A boron-on-silicon substitution paired with a magnesium-on-silicon substitution in 4H-SiC (P6₃mc, No. 186) (on the quasi-cubic site of Si and the quasi-cubic site of Si, net spin 3 μB at charge 0 and 2 μB at charge -1, in a metastable form at charge -1) was studied in HISS (remark: the spin is unsure; such values missed their lab check), where its vertical emission energy if radiative (electron capture at charge 0) equals 2.41 eV, its vertical photoionization energy (electron release from charge -1) equals 3.18 eV, its vertical emission energy if radiative (hole capture at charge -1) equals 0.50 eV and its vertical photoionization energy (hole release from charge 0) equals 1.27 eV.

The etch step *InF3 + HF(g) → *InF3-F + H (on 1 O) (HF splitting its H-F bond) on bixbyite In₂O₃(111) fluorinated to 10.1 F nm⁻² (at a site with one In that starts bonded to O at 2.09, O at 2.17, O at 2.29, F at 2.11, F at 2.16 and F at 2.24 Å, 1.78 nm² cell) was studied in r2SCAN+rVV10 (remark: the surface has many forms, and lower ones may exist; charges from the smooth valence density), where its Bader charge of the reacting O atom at the transition state equals -1.26 e, its Bader charge of the reacting In atom at the transition state equals 2.09 e, its Bader charge of the reacting F atom at the transition state equals -0.75 e and its Bader charge of the reacting H atom at the transition state equals 0.72 e.

SiH₂I₂ on fluorinated TiO₂(101) (anatase) carrying 5.2 terminal F and 5.2 bridging F per square nanometre (coverage 0.86 per nm², intact) was studied in r2SCAN+rVV10 (remark: at best metastable, as a reacted form is lower in r2SCAN+rVV10), where its net Bader charge on the adsorbate equals 0.08 e and its vacuum level shift on adsorption equals -0.20 eV.

O₃ on TiN(111) capped by 1 ML F in the N lattice sites of the next layer (coverage 1.08 per nm², intact) was studied in rev-vdW-DF2 (remark: not checked against measurements; an idealized termination; at best metastable, as a reacted form is lower in r2SCAN+rVV10; a bond of the surface opens), where its adsorption energy (negative if bound) equals -2.23 eV.

Within r2SCAN+rVV10//rev-vdW-DF2, the surface reaction HCOOH_ads → COOH_ads + H_ads on Rh(111) with 3.0 × 10¹⁴ cm⁻² of preadsorbed PF₃ (1.01 nm² cell) (remark: the same calculation in rev-vdW-DF2 missed its lab check on clean surfaces' barriers; any barrier to entering the layer is left out; the slab's lower magnetic state isn't used) is found to have an energy of the transition state relative to the gas-phase reactant of -0.64 eV.

Within PBEsol ΔSCF on HSE06 geometries, a Ga atom (bonded to 3 N at 1.93 to 1.99 Å and 1 O at 1.96 Å; bonded to the added O; 0.8 Å into the GaN from the interface at the Ga face (0001) of GaN) at a Ga dangling bond (backed by three N) with added O (charge -1; 0.2 Å into the GaN from the interface at the Ga face (0001) of GaN) in a stack of polar-oriented GaN with SiO₂ overlayers (remark: atoms' shifts narrowly missed their lab check; one small model of the interface) is found to have a core-level Ga 2p binding-energy shift (relative to the mean line inside the GaN without the defect) of -0.33 eV, an initial-state part of the Ga 2p shift (relative to the mean line inside the GaN without the defect) of -0.54 eV and a final-state (screening) part of the Ga 2p shift (relative to the mean line inside the GaN without the defect) of 0.21 eV.

the aqueous cleavage of the Hf-N bond of HfF3-NHHf(OH)3 (a cluster model of the oxidised surface of a nitride of Hf) by H3PO4 (3 further explicit waters, etchant at 1 mol/L, a path on which the metal first binds the new group) was studied in r2SCAN-D4/SMD//B3LYP-D4 (remark: this method missed its lab check; includes the metal's uptake of water; the metal may hold too few waters; forms with a further bridge, which can be much lower, were left out), where its Gibbs energy of the reactant complex relative to the separated reactants (25 °C) equals -180.9 kJ/mol, its Gibbs energy of the first transition state relative to the separated reactants (Hf-O forms, 25 °C) equals -164.8 kJ/mol, its Gibbs energy of the intermediate relative to the separated reactants (with the bond whole and a new group other than water on the metal, 25 °C) equals -230.5 kJ/mol, its Gibbs energy of the second transition state relative to the separated reactants (Hf-N breaks, 25 °C) equals -169.7 kJ/mol and its Gibbs energy of the product complex relative to the separated reactants (25 °C) equals -279.7 kJ/mol.

One Cl atom captured by the Al monovacancy in Ti₂AlN (P6₃/mmc, No. 194) (Cl next to 3 Ti, including the vacancy's formation, Cl taken from HCl with release of H2, removed Al referred to the pure element) was studied in RPBE on rescaled r2SCAN geometries (remark: not checked against measurements), where its solution energy (without zero-point energy) equals 2.65 eV and its solution energy (with zero-point energy from r2SCAN) equals 2.65 eV.